Calculated properties

| formula | symmetry | system | method | remark | result |
|---|---|---|---|---|---|
| TiNi | P4/nmm | +1% biaxial strain in the (001) plane | r²SCAN | doubtful: it includes the strain energy of another functional's geometry | energy relative to the unstrained cell -1.180 meV/atom |
| rhombohedral ordered Ge1.5Si1.5N4 | R-3m, No. 166 | (0001) plane strained biaxially by +0.5% | SevenNet-0 (machine-learned potential) | - | energy relative to the unstrained cell 0.982 meV/atom; mean in-plane stress, positive in tension 3.212 GPa |
| Ga3AlAs4 | P3m1 | -1.5% uniaxial strain along [0001] | GGA-PBE | - | energy relative to the unstrained cell 2.313 meV/atom; uniaxial stress, positive in tension -2.018 GPa |
| tetragonal ordered Sn0.1Si0.4Ge0.5 | I-4m2, No. 119 | uniaxial strain ε = -1% along [110] | GGA-PBEsol | - | energy relative to the unstrained cell 0.719 meV/atom; uniaxial stress, positive in tension -0.954 GPa |
| otavite (CdCO3) | - | (0001) plane strained biaxially by +1.5% | CHGNet 0.3.0 (machine-learned potential) | - | energy relative to the unstrained cell 1.917 meV/atom; mean in-plane stress, positive in tension 1.545 GPa |
| rhombohedral Bi2Te2Se | R-3m, No. 166 | (0001) plane strained biaxially by -4.5% | LDA | - | energy relative to the unstrained cell 32.45 meV/atom; mean in-plane stress, positive in tension -3.853 GPa |
| orthorhombic Fe4RbCsAs4 | Cmmm, No. 65 | -3.6% biaxial strain in (100), no Poisson relaxation | LDA | doubtful: it includes the strain energy of another functional's geometry | energy relative to the unstrained cell -23.16 meV/atom |
| CeHf3Si4 | Pm | +1% uniaxial strain along [100], other dimensions held | r²SCAN | - | energy relative to the unstrained cell 1.386 meV/atom; uniaxial stress, positive in tension 2.560 GPa |
| rhombohedral ordered Mg0.5Zn0.5Se | R-3m, No. 166 | uniaxial strain ε = -1% along [0001] | PET-OMat-S (machine-learned potential) | - | energy relative to the unstrained cell 0.582 meV/atom; uniaxial stress, positive in tension -0.931 GPa |
| monoclinic Ag3Na2Cl5 | C2/m, No. 12 | (100) plane strained biaxially by -2% | GGA-PBEsol | - | energy relative to the unstrained cell 2.402 meV/atom; mean in-plane stress, positive in tension -0.922 GPa |
| 2H-Si0.5Ge0.5 | - | uniaxial strain ε = +1% along [1-100] | PET-MAD-S 1.6 (machine-learned potential) | - | energy relative to the unstrained cell 0.797 meV/atom; uniaxial stress, positive in tension 1.240 GPa |
| hexagonal TaMoTe4 | P-6m2, No. 187 | +2% biaxial strain in (0001), no Poisson relaxation | rev-vdW-DF2 | doubtful | energy relative to the unstrained cell 8.950 meV/atom |
| trigonal InAl5N6 | P31m, No. 157 | (0001) plane strained biaxially by +1.5% | GGA-PBE | - | energy relative to the unstrained cell 6.169 meV/atom; mean in-plane stress, positive in tension 5.662 GPa |
| tetragonal PbHfBa2O6 | P4/mmm, No. 123 | (001) plane strained biaxially by +1.5% | PET-OMAD-S (machine-learned potential) | - | energy relative to the unstrained cell 6.017 meV/atom; mean in-plane stress, positive in tension 4.156 GPa |
| tetragonal Fe2CeDySi2 | P4mm, No. 99 | (001) plane strained biaxially by -0.5% | PET-OMat-S (machine-learned potential) | - | energy relative to the unstrained cell 0.576 meV/atom; mean in-plane stress, positive in tension -1.035 GPa |
| hexagonal TlMo3Te3 | P63/m, No. 176 | -1.5% biaxial strain in (10-10), no Poisson relaxation | GGA-PBEsol | - | energy relative to the unstrained cell 5.856 meV/atom; mean in-plane stress, positive in tension -2.468 GPa |
| TiWTaC3 | P3m1 | -0.5% biaxial strain in the (0001) plane | PET-MAD-S 1.6 (machine-learned potential) | - | energy relative to the unstrained cell 0.688 meV/atom; mean in-plane stress, positive in tension -2.074 GPa |
| rhombohedral Zr4C3N | R-3m, No. 166 | (10-10) plane strained biaxially by -0.8% | MACE-MPA-0 (machine-learned potential) | - | energy relative to the unstrained cell 3.089 meV/atom; mean in-plane stress, positive in tension -4.840 GPa |
| orthorhombic SnO | Pmn21, No. 31 | shear strain of +5.4% between the [001] and [100] directions | PET-MAD-S 1.6+D3(BJ) (machine-learned potential) | - | energy relative to the unstrained cell 4.634 meV/atom; shear stress 1.454 GPa |
| monoclinic Al3GaP2As2 | Pm, No. 6 | uniaxial strain ε = +0.8% along [001] | PET-OMAD-S (machine-learned potential) | - | energy relative to the unstrained cell 0.460 meV/atom; uniaxial stress, positive in tension 0.850 GPa |
| Al2AsSb | R3m | -1.5% uniaxial strain along [0001] | GGA-PBEsol | - | energy relative to the unstrained cell 1.966 meV/atom; uniaxial stress, positive in tension -1.581 GPa |
| monoclinic Al12As9SbP2 | Pm, No. 6 | (010) plane strained biaxially by -1.2% | CHGNet 0.3.0 (machine-learned potential) | - | energy relative to the unstrained cell 1.140 meV/atom; mean in-plane stress, positive in tension -0.641 GPa |
| InGa2N3 | R3 | +1.2% biaxial strain in the (0001) plane | SevenNet-0 (machine-learned potential) | - | energy relative to the unstrained cell 3.556 meV/atom; mean in-plane stress, positive in tension 3.522 GPa |
| orthorhombic CoRhAs | Pnma, No. 62 | uniaxial strain ε = +1.2% along [010] | GGA-PBEsol | doubtful: it includes the strain energy of another functional's geometry | energy relative to the unstrained cell 2.821 meV/atom |